According to DFT (r2SCAN), the (101) surface of weberite-type La3TaO7 (Cmcm) (ending in half a plane of O over O and O) has a position of filled surface states above the valence band edge of 0.14 eV and a direction-averaged surface stress (tensile positive) of 1.2 N/m.

At the r²SCAN+rVV10 with HSE06 band edges level, Co replacing Mg (Co_Mg) in BiMgBaF (P4/nmm) (in the growth environment that most promotes this defect) shows a formation energy E_f of the defect with charge +3 for a Fermi level at the top of the valence band of 2.38 eV, a formation energy E_f of the defect with charge +2 for a Fermi level at the top of the valence band of 1.63 eV, a formation energy E_f of the defect with charge 0 for a Fermi level at the top of the valence band of 1.39 eV, a formation energy E_f of the defect with charge -1 for a Fermi level at the top of the valence band of 2.03 eV and a formation energy E_f of the defect with charge -2 for a Fermi level at the top of the valence band of 4.12 eV.

At the r²SCAN with HSE06 band edges level, a F interstitial (F_i) in rhombohedral gallium(III) fluoride shows a no. of unpaired e⁻ (charge +1) of 0.00, a no. of unpaired e⁻ (charge 0) of 1 and a no. of unpaired e⁻ (charge -1) of 0.00.

According to DFT (r2SCAN), the (110) surface of Cu2CdSiTeSe3 (Cm) (ending in half a plane of Te over Cu, from the bulk band edges) has a conduction band minimum below the vacuum level of 4.71 eV.

At the hybrid DFT (HSE06) level, a (132)-oriented Be2ZnS3 surface (Fdd2) (top layer Be2ZnS3, then Be2ZnS3, from the bulk band edges) shows an ionization potential (IP) of 6.95 eV.

According to DFT (r2SCAN), Sc replacing Ga complexed with Mg replacing Ga (Sc_Ga–Mg_Ga) in gallium mononitride has an Eb (energy released on pairing) for (Mg_Ga–Sc_Ga)⁻ formed from Mg_Ga⁻ + Sc_Ga⁰ of 0.02 eV.

At the DFT (r2SCAN) level, a random mixed crystal of IrAl0.233Y0.767 (Pm-3m) shows an average volume per atom of 18.4 Å³ per atom.

According to r²SCAN+rVV10 with HSE06 band edges, Sm replacing Na (Sm_Na) in NaRbS (P4/nmm) (in the growth environment that most promotes this defect) (remark: further charges may be stable) has a midgap formation energy of -0.13 eV.

According to hybrid DFT (HSE06), a vacant Li site (Va_Li) in Pb3Li14Rb2O14 (Immm) (16o site at (0.23, 0.34, 0.13)) (remark: further charges may be stable) has a charge-state transition level (+/0) referenced to the VBM of 0.54 eV, a charge-state transition level (+/0) under the CBM of 2.88 eV, a charge-state transition level (0/−) referenced to the VBM of 0.89 eV and a charge-state transition level (0/−) under the CBM of 2.54 eV.

According to r²SCAN+rVV10 with HSE06 band edges, Mg replacing In (Mg_In) in InZnAsTe (R3m) (in the growth environment that most promotes this defect) has a formation energy E_f of the defect with charge 0 for a Fermi level at the top of the valence band of 0.99 eV and a formation energy E_f of the defect with charge -1 for a Fermi level at the top of the valence band of 1.03 eV.

According to DFT (r2SCAN), the (001) surface of BaMg2P2 (I4/mmm) (ending in half a plane of Ba over P) has a direction-averaged surface stress (tensile positive) of -0.6 N/m.

According to DFT (r2SCAN), the (0001) surface of Ba3Si6O12N2 (P-3) (ending in half a plane of Ba over Ba and 3 O, from the bulk band edges) has an ionization potential (IP) of 4.48 eV.

According to DFT (r2SCAN), a (110)-oriented CsCl-type PdCa surface (top layer PdCa, then PdCa) has a perpendicular relaxation of the outermost calcium atoms away from the slab's central plane of 0.13 Å and a perpendicular relaxation of the outermost palladium atoms away from the slab's central plane of -0.24 Å.

At the hybrid DFT (HSE06) level, Sc replacing Al complexed with Ga replacing Al (Sc_Al–Ga_Al) in aluminium nitride shows a total spin moment for q = 0 of 0 μB.

According to r²SCAN with HSE06 band edges, Gd on Cu's site in CuAlS2 (P-4m2) (remark: further charges may be stable; 4f levels left out) has a charge-state transition level (2+/0) referenced to the VBM of 1.62 eV, a charge-state transition level (2+/0) under the CBM of 1.13 eV, a charge-state transition level (0/2−) referenced to the VBM of 2.63 eV and a charge-state transition level (0/2−) under the CBM of 0.13 eV.

At the r²SCAN with HSE06 band edges level, Cl replacing O (Cl_O) in bismuth pyrotitanate (C2/m) (on the 8j site with fractional coordinates 0.23, 0.33, 0.74) (remark: further charges may be stable) shows a charge-state transition level (+/0) referenced to the VBM of 3.00 eV and a charge-state transition level (+/0) under the CBM of 0.86 eV.